Calculated properties

monoclinic CuAl(001)/tetragonal AlInP₂(100) [zincblende (110)] contact; r2SCAN+rVV10 with HSE06 band edges (remark: this method failed a lab check: a barrier's change between two metals on one substrate); ΦBn: 0.93 eV; ΦBp: 1.25 eV